| Crystal | Space group | Method | Electron effective mass [m₀] |
|---|---|---|---|
| tetragonal F4In2Zn | #139 | DFT-r2SCAN | 0.43 |
| monoclinic Rb2Te6UY2 | #12 | r2SCAN+rVV10 | 5.10 |
| monoclinic CsGeOSe2Tl | #12 | r2SCAN+rVV10 | 0.76 |
| monoclinic F6KNa2Tl3 | #12 | DFT-r2SCAN | 0.70 |
| tetragonal FeMoNbO6 | #102 | r2SCAN+U | 3.30 |
| monoclinic In2Mn3O14Sb3 | #12 | r2SCAN+U | 0.30 |
| monoclinic NaFeMo2O8 (sodium iron double molybdate) | #15 | r2SCAN+U | 4.50 |
| Rb7H5S | Cmcm | r2SCAN+rVV10 | 1.80 |
| orthorhombic Ga2Se4Sn | #66 | r2SCAN+rVV10 | 0.34 |
| orthorhombic HfO2 (hafnia) | #60 | DFT-r2SCAN | 1.10 |
| monoclinic C4H18Cl4MnN8O4 | #14 | r2SCAN+rVV10 | 5.50 |
| monoclinic CaHfNa2O4 | #10 | DFT-r2SCAN | 1.00 |
| orthorhombic As2Ga5PS3 | #25 | DFT-r2SCAN | 0.21 |
| monoclinic La2NiO6Ti | #14 | r2SCAN+U | 7.10 |
| monoclinic CdCu2SSnTe3 | #8 | r2SCAN+rVV10 | 0.20 |
| monoclinic Fe2As2O7·2H2O | #14 | r2SCAN+U | 0.47 |